Calculated properties

HfCl4 adsorbed on a full inhibitor layer of ethanol (bound by EtOH + OH* → C2H5O* + H2O; 4.5 per nm²), less one molecule per cell, on hydroxylated monoclinic ZrO2(-111), with 4.5 bridging OH per nm² (1.33 nm² cell) was studied in transition-state theory on ωB97M-V//r2SCAN+rVV10 (remark: not checked against measurements; with estimated vibrations), where its activation energy for molecular desorption from the Arrhenius equation at 250 °C equals 3.21 eV, its log10(k$_{des}$/s⁻¹) for molecular desorption at 150 °C equals -21.0, its log10(k$_{des}$/s⁻¹) for molecular desorption at 250 °C equals -13.7 and its log10(k$_{des}$/s⁻¹) for molecular desorption at 350 °C equals -8.7.
Within rev-vdW-DF2//r2SCAN+rVV10, the reaction MoCl5 → MoCl4* + Cl* at a full inhibitor layer of benzotriazole (bound by benzotriazole → C6H5N3*; 2.0 per nm²) on clean tungsten (110) surface (in-plane cell area 1.48 nm²) (remark: not checked against measurements; its electronic state is in doubt; the inhibitors move aside, over an unknown barrier) is found to have a reaction energy from the separated reactants to the adsorbed products of -4.65 eV.
Within LAK with a full core hole on r2SCAN geometries, an O atom (of a hydroxyl; neighbours In at 2.17 Å (which has 6 O), In at 2.24 Å (6 O), In at 2.28 Å (6 O); H at 0.988 Å; 0.99 Å from the defect) at interstitial H (charge +1; as a hydroxyl; nearest metals In at 2.3 Å, Ga at 2.6 Å, In at 2.6 Å, In at 2.7 Å and Ga at 2.9 Å) in amorphous oxide with a metal composition of In:Ga:Zn = 2:2:1 (spectral broadening 1 eV, measured ZnO peak used as the energy calibration standard) (remark: not checked against measurements; a learned potential made the glass) is found to have an absolute height of the 1st of 2 peaks in the oxygen K-edge absorption spectrum of 1.01 Mb and a σ$_{peak}$ (O K-edge, 2nd of 2 peaks) of 1.33 Mb.
Within HSE06+rVV10 on r2SCAN+rVV10 geometries, one Ir atom on substrate-free monolayer 1H-MoSe$_{2}$ with a Mo-centred vacancy including three of its first-shell Se atoms (cut from the top face) (remark: the same calculation in r2SCAN+rVV10 missed its lab check; the top is a crossing of two electronic states) is found to have a saddle-point energy for passing through, measured from the free-atom limit of -7.33 eV and a transition-state energy for passing through the sheet, relative to an adatom on the pristine sheet of -4.53 eV.
one extra Zn atom in organosilicate glass (SiCOH) with a 1:1 methyl:Si ratio (charge +2, Fermi level at the gap centre, ⟨lowest-energy site⟩ averaged over the simulation cells) was studied in DD-PBE0 on r2SCAN geometries (remark: not checked against measurements; the glass is a bond-switching model), where its E$_{sol}$ (ref. free Zn atom) equals 1.41 eV.
the aqueous reaction HF + GeHF(GeH3)2 → GeHF2(GeH3) + GeH4 (undissociated molecules at 1 mol/L in pure water, no explicit solvent) was studied in DLPNO-CCSD(T)/CBS//B3LYP-D4 plus ωB97M-V/SMD solvation (remark: checked against only a few measurements; the continuum hydrates HF too weakly), where its reaction Gibbs energy Δ$_{r}$G at 25 °C equals -32.8 kJ/mol.
Within DFT-r2SCAN, a-Ga-Zn-O with an Ga:Zn atomic ratio of 5:1 (remark: a learned potential made the glass) is found to have a P(CN = 2) for O of 2 %, a P(CN = 3) for O of 85 %, a P(CN = 4) for O of 13 % and a P(CN = 5) for O of 0 %.
Within HISS, the $\mathrm{Ru_{i}}$ defect in monoclinic hafnia (overall spin moment 1 μB when the defect charge is -1, 0 μB when it is -2) (remark: one charge is never the lowest (negative U); this method missed its lab check) is found to have a (-1/-2) charge transition level above the VBM of 5.63 eV and a (-1/-2) charge transition level below the CBM of 0.95 eV.
Within PBEsol on rescaled r2SCAN geometries, a freestanding nanowire (growth direction [2$\bar{1}$$\bar{1}$0], diameter 1.58 nm) of hexagonal molybdenum phosphide (MoP) in P$\bar{6}$m2, No. 187 (44 atoms per unit cell, composition Mo$_{22}$P$_{22}$) (remark: functionals differ widely on its moments) is found to have a maximum atomic magnetic moment of 0.00 μB.
Within rev-vdW-DF2//r2SCAN+rVV10, the reaction [C3H8N]* + HfCp(NMe2)3 → NMe2* + [C3H8N]Hf(C5H5)(NMe2)2* (HfCp(NMe2)3 = (cyclopentadienyl)tris(dimethylamido)hafnium) at a full inhibitor layer of trimethylamine (bound by NMe3 → C3H8N* + ½ H2; 3.2 per nm²) on clean ruthenium (0001) surface (in-plane cell area 1.57 nm²) (remark: not checked against measurements) is found to have a reaction energy from the separated reactants to the adsorbed products of 0.87 eV.
SiH* on Si-terminated Mo$_{5}$Si$_{3}$(110) was studied in rev-vdW-DF2, where its Bader net charge Q$_{ads}$ equals -0.05 e, its ΔWF on adsorption, 1.01 nm² per adsorbate equals -0.17 eV and its highest harmonic wavenumber of the adsorbate equals 2100 cm-1.
Within rev-vdW-DF2, the reaction Ir(EtCp)(chd)* → Ir(EtCp)* + chd* on Ir(111) precovered with 1.2 (EtCp) per nm² (1.61 nm² cell, chd: 1,3-cyclohexadiene) is found to have a d(Ir–C) at the transition state for the bond being cleaved of 3.07 Å, an imaginary frequency of the transition state (magnitude, rigid slab) of 23 cm-1, a transition-state net Bader charge of the adsorbate of -0.31 e and a ZPE correction to the forward barrier of -0.02 eV.